First-principles data

a-InGaO (In:Ga = 1:5), Ga atom (bonded to 4 O; 3.83 Å from the defect) at interstitial H (charge -1; as a hydroxyl; nearest metals Ga at 2.4 Å, In at 2.6 Å, Ga at 2.7 Å, Ga at 2.9 Å and Ga at 2.9 Å)
functional: DFT (r2SCAN)
remark: such values missed their lab check; a learned potential made the glass; metals trap two of the electrons, and in HSE06 such forms are almost never as stable as charge +1
⁷¹Ga quadrupolar coupling constant C_Q: 11.9 MHz
quadrupolar asymmetry: 0.17

non-crystalline In–Ga–Zn oxide with [In]:[Ga]:[Zn] = 3:2:1, Ga atom (bonded to 4 O; to 5 O without the defect; 2.32 Å from the defect) at an O vacancy with one H 2.4 Å away (charge -1; as H on metal; the missing O was bonded to 1 In, 1 Ga and 2 Zn; the metals nearest to the vacant site are In at 1.7 Å, In at 1.9 Å, Ga at 2.5 Å, In at 2.5 Å and In at 3.4 Å)
functional: DFT (r2SCAN)
remark: such values missed their lab check; a learned potential made the glass; it may ionize in a larger cell; metals trap two of the electrons, and in HSE06 such forms are almost never as stable as charge +1
⁷¹Ga quadrupolar coupling constant C_Q: -21.9 MHz
quadrupolar asymmetry: 0.32

non-crystalline In–Ga–Zn oxide with [In]:[Ga]:[Zn] = 1:3:6, Ga atom (bonded to 4 O; to 5 O without the defect; 3.22 Å from the defect) at an O vacancy holding two H (charge +2; as one H on metal and a hydroxyl; the missing O was bonded to 1 Ga and 3 Zn; nearest metals Ga at 1.6 Å, Zn at 2.1 Å, Zn at 2.1 Å, Zn at 2.6 Å and In at 3.4 Å)
functional: LAK on r²SCAN geometries
remark: such values missed their lab check; a learned potential made the glass
⁷¹Ga quadrupolar coupling constant C_Q: 25.9 MHz

non-crystalline In–Ga–Zn oxide with [In]:[Ga]:[Zn] = 1:4:1, Ga atom (bonded to 4 O; 3.98 Å from the defect) at an O vacancy holding one H (charge +1; as H on metal; the missing O was bonded to 1 In and 2 Ga; nearest metals Ga at 1.8 Å, Ga at 1.9 Å, In at 2.4 Å, Ga at 3.2 Å and Ga at 3.5 Å)
functional: DFT (r2SCAN)
remark: such values missed their lab check; a learned potential made the glass
⁷¹Ga quadrupolar coupling constant C_Q: -20.3 MHz
quadrupolar asymmetry: 0.56

a-GaZnO (Ga:Zn = 2:1), Ga atom (bonded to 4 O at 1.81 to 1.88 Å), quenched structure 7, no defects
functional: LAK on r²SCAN geometries
remark: such values missed their lab check; a learned potential made the glass
⁷¹Ga quadrupolar coupling constant C_Q: 8.0 MHz

non-crystalline In–Ga–Zn oxide with [In]:[Ga]:[Zn] = 3:1:1, Ga atom (bonded to 4 O at 1.82 to 1.87 Å), quenched structure 6, no defects
functional: r²SCAN with semicore states
remark: such values missed their lab check; a learned potential made the glass
⁷¹Ga quadrupolar coupling constant C_Q: 17.5 MHz

non-crystalline In–Ga–Zn oxide with [In]:[Ga]:[Zn] = 2:3:1, Ga atom (bonded to 4 O; 3.77 Å from the defect) at interstitial H (charge -1; as H on metal; nearest metals Ga at 1.7 Å, In at 2.2 Å, Ga at 2.8 Å, Zn at 2.9 Å and In at 3.0 Å)
functional: LAK on r²SCAN geometries
remark: such values missed their lab check; a learned potential made the glass; usually not the lowest form at this charge; includes a lasting rearrangement of the glass
⁷¹Ga quadrupolar coupling constant C_Q: 17.7 MHz

amorphous Ga2O3, Ga atom (bonded to 4 O; 3.31 Å from the defect) at an O vacancy holding one H (charge +1; as H on metal; the missing O was bonded to 3 Ga; nearest metals Ga at 1.7 Å, Ga at 2.1 Å, Ga at 2.3 Å, Ga at 3.3 Å and Ga at 3.3 Å)
functional: HSE06 on r²SCAN geometries
remark: such values missed their lab check; a learned potential made the glass
⁷¹Ga quadrupolar coupling constant C_Q: -17.0 MHz

amorphous In-Ga oxide (In:Ga = 1:2), Ga atom (neighbours O at 1.80, 1.81, 1.83 and 1.93 Å; nearest metal Ga at 2.82 Å; 2.68 Å from the defect) at an O vacancy (charge +2; the missing O was bonded to 2 Ga; nearest metals Ga at 1.9 Å, Ga at 2.7 Å, Ga at 2.8 Å, In at 2.8 Å and Ga at 3.1 Å)
functional: LAK on r²SCAN geometries
remark: such values missed their lab check; a learned potential made the glass
⁷¹Ga quadrupolar coupling constant C_Q: 24.8 MHz
quadrupolar asymmetry: 0.27

non-crystalline In–Ga–Zn oxide with [In]:[Ga]:[Zn] = 1:2:1, Ga atom (bonded to 5 O; 3.66 Å from the defect) at an O vacancy (charge 0; the missing O was bonded to 2 In, 1 Ga and 1 Zn; nearest metals Zn at 1.7 Å, In at 2.1 Å, In at 2.1 Å, Ga at 2.5 Å and In at 3.3 Å)
functional: HSE06 on r²SCAN geometries
remark: such values missed their lab check; a learned potential made the glass; the sign means little, as η is near 1
⁷¹Ga quadrupolar coupling constant C_Q: 13.8 MHz

non-crystalline In–Ga–Zn oxide with [In]:[Ga]:[Zn] = 1:3:2, Ga atom (bonded to 4 O; 3.96 Å from the defect) at interstitial H (charge +1; as a hydroxyl; nearest metals Zn at 2.4 Å, In at 2.5 Å, Zn at 2.6 Å, Ga at 2.8 Å and Zn at 3.5 Å)
functional: DFT (r2SCAN)
remark: such values missed their lab check; a learned potential made the glass
⁷¹Ga quadrupolar coupling constant C_Q: 15.9 MHz
quadrupolar asymmetry: 0.20

amorphous In-Ga-Zn oxide (In:Ga:Zn = 10:1:1), Ga atom (bonded to 4 O; 3.66 Å from the defect) at interstitial H (charge -1; as a hydroxyl; nearest metals In at 2.5 Å, In at 2.6 Å, In at 2.7 Å, In at 2.7 Å and In at 3.0 Å)
functional: LAK on r²SCAN geometries
remark: such values missed their lab check; a learned potential made the glass; it may ionize in a larger cell; metals trap two of the electrons, and in HSE06 such forms are almost never as stable as charge +1; includes a lasting rearrangement of the glass
⁷¹Ga quadrupolar coupling constant C_Q: 14.9 MHz